{"compound": "Cu(NH3)2(C2N3)2", "space_group": "P2_1/c", "method": "HSE06 hybrid DFT", "calculated lowest direct bandgap [eV]": 4.03}
{"compound": "B20 RuGe", "method": "Boltzmann equation in the hybrid HSE06", "coherence fraction κ_C/κ_L at 300 K (HSE06, BTE) [%]": 1.00, "lattice thermal conductivity anisotropy ratio κ_max/κ_min at 300 K (BTE, HSE06)": 1.00, "smallest eigenvalue of κ_lat (HSE06, phonon BTE, T = 300 K) [W/m-K]": 11.70, "HSE06-BTE average phonon linewidth normalized by frequency at 300 K [%]": 0.50, "Tr(κ_ph)/3 at 300 K at the HSE06 level [W/m-K]": 11.7}
{"compound": "CoBe4", "space_group": "I4/m", "method": "r2SCAN meta-GGA", "atomic volume [A^3/atom]": 8}
{"compound": "Ba3Cr2S6", "space_group": "R-3c", "method": "r2SCAN meta-GGA", "net magnetic moment μ [Bohr magnetons per atom]": 0.0}
{"compound": "Gd2SnI2", "space_group": "P-3m1", "system": "(0001) surface", "method": "r2SCAN+rVV10", "E_vac − E_VBM [eV]": 4.4}
{"compound": "BaBiSe3", "space_group": "P2_12_12_1", "method": "r2SCAN meta-GGA", "crystal density [g/cm3]": 6.20, "decomposition energy (negative if stable) [meV/atom]": -4, "cohesive energy (E_coh) [eV per atom]": 3.59}
{"compound": "ZrTa5C6", "space_group": "C2/m", "method": "r2SCAN meta-GGA", "bulk elastic modulus [GPa]": 321}
{"compound": "LiBa3N", "space_group": "P6_3/mmc", "method": "r2SCAN meta-GGA", "remark": "the magnetic order is undecided", "largest atomic magnetic moment [μ_B]": 0.11, "saturation magnetic polarisation J_s [T]": 0.03, "Fermi-level spin polarization magnitude [%]": 18}
{"compound": "PrPtSn", "space_group": "P-62m", "method": "r2SCAN meta-GGA", "remark": "4f moments left out", "net magnetic moment μ [Bohr magnetons per atom]": 0.0}
{"compound": "CuGa3P2Se2", "space_group": "Fmm2", "method": "r2SCAN+rVV10", "net magnetic moment μ [Bohr magnetons per atom]": 0.0}
{"compound": "chalcopyrite BeSnP2", "method": "TASK", "calculated VBM–CBM gap [eV]": 1.4}
{"compound": "TaNb5C4", "space_group": "C2/m", "method": "r2SCAN meta-GGA", "formation energy from the elements [eV per atom]": -0.6}